Calculated properties

Q: What does SCAN+rVV10 give for Bi8O8Te3S (P4/mmm, tetragonal) ([110], [001] shear strain component = +4.5%)?
A: The density of states within about 0.4 eV of the Fermi level is 0.034 states/eV per atom.

Q: What does rVV10 give for IrCo3Ni (Imm2, orthorhombic) ((010) plane strained biaxially by +2%)?
A: The density of states within about 0.4 eV of the Fermi level is 1.404 states/eV per atom, the largest spin moment on one atom is 1.721 μB, the energy relative to the unstrained cell is 8.129 meV/atom and the mean in-plane stress, positive in tension is 5.098 GPa.

Q: What does r2SCAN meta-GGA give for TaWMo2Se8 (P-6m2)?
A: The density of states within about 0.4 eV of the Fermi level is 0.201 states/eV per atom.

Task: estimate the vdW-DF2 result for ZrTiIr4Cu2 (P4/mmm, tetragonal) (under 8 GPa).
Answer: density of states within about 0.4 eV of the Fermi level 0.715 states/eV per atom

Task: estimate the r2SCAN meta-GGA result for Hf2RuAl3 (P63/mmc, hexagonal).
Answer: density of states within about 0.4 eV of the Fermi level 0.676 states/eV per atom, shear modulus (Hill average) 98.60 GPa, Young's modulus (Hill average) 244.1 GPa, elastic constant C11 264.4 GPa, elastic constant C12 98.41 GPa and elastic constant C13 93.39 GPa

Q: What does r²SCAN+rVV10 give for Zr4AlIn (Cm)?
A: The density of states within about 0.4 eV of the Fermi level is 0.895 states/eV per atom.

Q: What does HSE06+D3(BJ) give for NbMo3Se6Te2 (P3m1) (+0.8% biaxial strain in the (0001) plane) (remark: doubtful: the average over energy may be far from the value at the Fermi level itself, and can even change the other way)?
A: The density of states within about 0.4 eV of the Fermi level is 0.192 states/eV per atom.

Q: What does DFT (PBEsol) give for Cd5HgO6 (C2/m) (+1.6% biaxial strain in the (001) plane, other dimensions held)?
A: The density of states within about 0.4 eV of the Fermi level is 0.309 states/eV per atom, the energy relative to the unstrained cell is 6.038 meV/atom and the mean in-plane stress, positive in tension is 4.655 GPa.

Q: What does DFT (PBEsol) give for Ti2Mn3Au (P63/mmc, hexagonal)?
A: The density of states within about 0.4 eV of the Fermi level is 1.010 states/eV per atom, the shear modulus (Hill average) is 71.20 GPa, the Young's modulus (Hill average) is 192.5 GPa, the elastic constant C11 is 329.7 GPa, the elastic constant C12 is 182.2 GPa and the elastic constant C13 is 157.3 GPa.

Q: What does DFT (PBEsol) give for Sn13C (I-4m2, tetragonal) (under 4 GPa)?
A: The density of states within about 0.4 eV of the Fermi level is 0.200 states/eV per atom.

Q: What does rev-vdW-DF2 give for Ta3Mn8Hg (P3m1)?
A: The density of states within about 0.4 eV of the Fermi level is 1.207 states/eV per atom, the spin polarisation near the Fermi level is 1.70 % and the largest spin moment on one atom is 0.638 μB.

Task: estimate the optPBE-vdW result for VNbTaO6 (P42nm) (spins alternating (001) planes).
Answer: density of states within about 0.4 eV of the Fermi level 0.365 states/eV per atom and largest spin moment on one atom 2.198 μB

Task: estimate the HISS result for Ru6Cd5P (Immm, orthorhombic) (with the lattice vectors of Ru6In5P).
Answer: density of states within about 0.4 eV of the Fermi level 0.531 states/eV per atom

Task: estimate the DFT (PBEsol) result for Mg2Sn5S5Se2 (R3m, rhombohedral).
Answer: density of states within about 0.4 eV of the Fermi level 0.077 states/eV per atom

Task: estimate the DFT (PBEsol) result for BaCaCu8P4 (C2/m, monoclinic).
Answer: density of states within about 0.4 eV of the Fermi level 0.352 states/eV per atom

Task: estimate the BLYP result for CoNi2Cu3Al6 (Pm).
Answer: density of states within about 0.4 eV of the Fermi level 0.307 states/eV per atom, spin polarisation near the Fermi level -2.49 % and largest spin moment on one atom 0.228 μB

Q: What does DFT (PBEsol) give for Ag3AsO4 (P-43n) (-3% biaxial strain in the (001) plane, other dimensions held)?
A: The density of states within about 0.4 eV of the Fermi level is 0.305 states/eV per atom, the energy relative to the unstrained cell is 18.07 meV/atom and the mean in-plane stress, positive in tension is -6.967 GPa.

Task: estimate the OFR2 result for PuAl (P4/mmm, tetragonal).
Answer: density of states within about 0.4 eV of the Fermi level 1.857 states/eV per atom, spin polarisation near the Fermi level 62.06 % and largest spin moment on one atom 5.229 μB

Task: estimate the rev-vdW-DF2 result for TaSn2PtTe8 (P3m1, trigonal).
Answer: density of states within about 0.4 eV of the Fermi level 0.567 states/eV per atom

Q: What does r2SCAN meta-GGA give for YWO4 (I41/a, tetragonal) (under 12 GPa)?
A: The density of states within about 0.4 eV of the Fermi level is 0.575 states/eV per atom.

Q: What does DFT (PBEsol) give for Fe4ZnGa (C2/m) (spins 120° spiral)?
A: The density of states within about 0.4 eV of the Fermi level is 0.954 states/eV per atom, the largest spin moment on one atom is 2.060 μB and the energy relative to the parallel start is 157.0 meV per Fe atom.

Q: What does DFT (PBEsol) give for Pb5Si4C3 (Pm)?
A: The density of states within about 0.4 eV of the Fermi level is 0.277 states/eV per atom.

Task: estimate the MS0 result for TaRu2Al2Ge (I4/mmm, tetragonal).
Answer: density of states within about 0.4 eV of the Fermi level 0.395 states/eV per atom

Task: estimate the r²SCAN+rVV10 result for Zr4S2Se5Te (P3m1, trigonal) ((0001) plane strained biaxially by +1.5%) (remark: doubtful).
Answer: density of states within about 0.4 eV of the Fermi level 0.214 states/eV per atom